At the PBEsol ΔSCF on HSE06 geometries level, a Hf atom (bonded to 5 O at 1.95 to 2.20 Å and 1 H at 2.02 Å; bonded to the added H; 0.8 Å into the amorphous HfO2 from the interface) at an O vacancy with added H (charge +1; 1.2 Å into the amorphous HfO2 from the interface) in a stack of non-crystalline HfO2 layer over a non-crystalline SiO2 underlayer (remark: atoms' shifts narrowly missed their lab check; one small model of the interface; the frozen core made Hf's shifts 21% too large in test molecules) shows a Hf 4f core-electron binding energy shift (ΔCEBE), zeroed at the interior average of the amorphous HfO2 film without the defect of 0.29 eV, an initial-state component of the Hf 4f binding-energy shift, referenced to the average peak position inside the pristine a-HfO2 of 0.18 eV and a final-state contribution to the Hf 4f core-level shift relative to the mean line inside defect-free amorphous HfO2 of 0.11 eV.
At the PBEsol ΔSCF on HSE06 geometries level, a Hf atom (bonded to 4 O at 1.95 to 2.16 Å and 1 N at 2.04 Å; 0.4 Å into the amorphous HfO2 from the SiO2/HfO2 interface nearest the channel's lower face) in a stack of HfO2/nitrided SiO2 on Si(001) (remark: atoms' shifts narrowly missed their lab check; one small model of the interface; a final state kept from drawing electrons into an empty level; the frozen core made Hf's shifts 21% too large in test molecules) shows a Hf 4f chemical shift from the average binding energy in the bulk-like region of the amorphous HfO2 of -0.52 eV, an initial-state (IS) term of the Hf 4f core-level shift (CLS) with the mean line inside the amorphous HfO2 taken as zero of -0.76 eV and a final-state contribution to the Hf 4f core-level shift relative to the mean line inside the amorphous HfO2 of 0.24 eV.